DFT results

With r2SCAN meta-GGA, we obtain for LaRh (space group Cmcm) (r2SCAN structure, axes a < c < b) a G/A (ballistic) across (111) of 0.280 ×10¹⁵ S/m².

Calculations on the band of the O-H stretch of OH bonded to Si (2 modes per cell) at the reacting site before the step O-H* + Si2Cl6 → O-Si(SiCl3)Cl2* + HCl (SiCl3 = trichlorosilyl) on amorphous SiO₂ surface with 4.1 OH groups per nm² (A_cell = 1.5 nm²) with r2SCAN+rVV10 (remark: such values missed their lab check in r2SCAN+rVV10; one small patch, and a learned potential made the glass) yield an ω_harm (lowest mode of the band) of 3831 cm⁻¹, a highest harmonic frequency in the band of 3861 cm⁻¹, a harmonic vibrational wavenumber for light polarised along the surface normal of 3859 cm⁻¹ and a harmonic vibrational wavenumber for polarisation in the surface plane of 3835 cm⁻¹.

Calculations on rutile-structured TiO₂ (film orientation (001), coherent with SnO₂ substrate, space group I4̄, ideal rutile basis with a ≤ b) with DFT-LDA (remark: the same calculation in PBEsol on the r2SCAN+rVV10 structure missed its lab check) yield an optical dielectric constant ε_opt (E ∥ a) of 6.51, an ε∞ (E ∥ b) of 6.51 and an ε∞ along c of 8.50.

With rev-vdW-DF2//r2SCAN+rVV10, we obtain for the removal of one surface atom as SiH(g) on mono-H-terminated Si(110), one H per top-layer Si (A = 1.25 nm² per surface cell) (remark: not checked against measurements; an upper bound) a removal energy at the easiest site found, with any ligands taken from the surface of 5.85 eV.